Calculated properties

Compound; Symmetry; System; Theory; Remark; Result; experiment
WSSe; P-3m1; -; r²SCAN; -; direction-averaged hole mass m_h (harmonic mean) 0.707 m_0; -
Zn2STe; P3m1; (11-20) surface, 6.1 Å film; r2SCAN+D3(BJ); doubtful: it includes the strain energy of another functional's geometry; γ_surf 0.41 J/m^2; -
Janus PtSSe; -; free-standing 2D crystal, 1 layer; LDA; doubtful; CBM depth below vacuum 5.09 eV; -
CsCl-type TiFe; -; point defect Co_Fe, 25% Co; PW91; -; "N(E) within ~0.4 eV of E_F 0.595 states/eV per atom; spin polarisation in the vicinity of the Fermi level 24.99 %; net spin magnetic moment per cell 0.783 Bohr magnetons; largest on-site spin moment 0.659 Bohr magnetons"; -
Al3B5N8; Cm; neutral point defect Va_B (site 4 of 5), 32-atom cell, from the pure elements; GGA-PBEsol; doubtful; defect formation energy 7.20 eV; -
BaZnPF; P4/nmm; (100) surface, 8.3 Å film; PET-MAD-S 1.6+D3(BJ) (machine-learned potential); -; γ_surf 0.87 J/m^2; -
zircon-type LuVO4(110) surface; I41/amd; 7.5 Å film; GGA-PBE; -; CBM depth below vacuum 4.92 eV; -
InGaAl6B4As12; P1; -; r²SCAN; doubtful: it includes the strain energy of another functional's geometry; energy relative to the composition-weighted average of GaAl3B2As6 and InAl3B2As6 in their Cm forms 1.217 meV/atom; -
GaF3; R-3c; Hg substituting for Ga, 1 in 8; HSE; -; "computed largest energy gap near the Fermi level 5.053 eV; computed HOMO-LUMO gap 0.000 eV; net spin magnetic moment per cell 1 Bohr magnetons; largest on-site spin moment 0.327 Bohr magnetons"; undoped GaF3 (rhombohedral, R-3c): band gap 9.6 eV
rock-salt AgCl; Fm-3m; (110) surface, 21.2 Å film; r2SCAN+rVV10; -; ionization potential 5.63 eV; AgCl (Fm-3m): ionisation energy 6 eV (photoemission threshold)
TaMoN2; P-6m2; neutral point defect Mo_Ta, 36-atom cell; GGA-PBEsol; -; N(E) within ~0.4 eV of E_F 0.436 states/eV per atom; -
Ga3AlO6; R3; point defect Hg_Al, 1 in 4; GGA-PBEsol; -; "lattice constant a 5.013 angstrom; c 13.49 angstrom; ⟨d⟩ from the doped site to its 6 NNs 2.225 angstrom; volume change per atom 3.835 %"; -
chalcopyrite AgGaS2(110) surface; I-42d; 6.1 Å film; PET-OMAD-S (machine-learned potential); -; γ_surf 0.42 J/m^2; -
AgPbSn(110) surface; Fmmm; 7.4 Å film; MACE-MPA-0 (machine-learned potential); -; γ_surf 0.40 J/m^2; -
Ga3Al2P2As3; R3m; -; GGA-PBE; -; "lattice constant a 3.994 angstrom; c 48.90 angstrom"; -
Lu2FeAl3; R-3m; neutral Lu vacancy, 24-atom cell; r²SCAN; -; "N(E) within ~0.4 eV of E_F 0.610 states/eV per atom; spin polarisation in the vicinity of the Fermi level -8.54 %; largest on-site spin moment 2.714 Bohr magnetons"; -
FeCoNi; I4mm; point defect Al_Co, 1 in 9; GGA-PBEsol; -; "lattice constant a 2.459 angstrom; c 10.64 angstrom; ⟨d⟩ from the doped site to its 12 NNs 2.503 angstrom; volume change per atom 0.469 %"; -
Sb4As3Br3; C2/m; -; PET-OMAD-S (machine-learned potential); doubtful: it includes the strain energy of another functional's geometry; formation energy per atom -0.19 eV per atom; -
Nb5Ge3; Fmmm; neutral point defect Va_Ge (10-fold site), 32-atom cell; LDA; -; "mean radial displacement of the defect's first coordination shell (positive outward) -0.034 angstrom; maximum displacement of a host atom from its unrelaxed position 0.069 angstrom"; -
In2GaAlO6; P-6m2; neutral O vacancy (next to 1 Al), 30-atom cell; r²SCAN; -; "computed largest energy gap near the Fermi level 1.161 eV; computed HOMO-LUMO gap 0.709 eV"; -
Ta3AlC2; P63/mmc; neutral point defect C_Al, 48-atom cell, from the pure elements; rev-vdW-DF2; doubtful: it includes the strain energy of another functional's geometry; defect formation energy 4.88 eV; -
SnHfO3; R-3; free-standing 2D crystal, 1 layer; r2SCAN+rVV10; -; computed E_gap 3.97 eV; -
IrCuAl2(110) surface; Cmme; 6.5 Å film; GGA-PBE; -; γ_surf 1.60 J/m^2; -
Ac(110) surface; Fm-3m; 11.7 Å film; PET-MAD-S 1.6 (machine-learned potential); -; γ_surf 0.66 J/m^2; -